* AgF (Pm-3m): PBE0 ΔH_f -1.03 eV/atom [measured: AgF (Fm-3m): formation enthalpy -206 kJ/mol, or -1.068 eV/atom (298 K)]
* IrAl5 (I4/mcm): r2SCAN ΔH_f -0.50 eV/atom
* Cu2 O2 Pb1 (C2/c): r²SCAN+U+rVV10 ΔH_f -0.86 eV/atom
* In2 N1 Ti2 (R-3m): r2SCAN ΔH_f -0.89 eV/atom
* Al1 C2 V3 (P6_3/mmc): r2SCAN ΔH_f -0.61 eV/atom
* Sr2YNbO6 (P21/c): r²SCAN+rVV10 ΔH_f -3.45 eV/atom
* Ga5 Rh1 (I4/mcm): r2SCAN ΔH_f -0.32 eV/atom
* LuAlO3 (Pnma): r2SCAN ΔH_f -3.61 eV/atom
* Au1 La2 Ru1 (Amm2): r2SCAN ΔH_f -0.58 eV/atom
* Ge2 Mg1 O5 (Cmcm): r2SCAN ΔH_f -2.06 eV/atom
* Be1 Cd3 O4 (I-42m): r2SCAN ΔH_f -1.56 eV/atom
* As1 Sc4 Te3 (Pm-3m): r2SCAN ΔH_f -1.32 eV/atom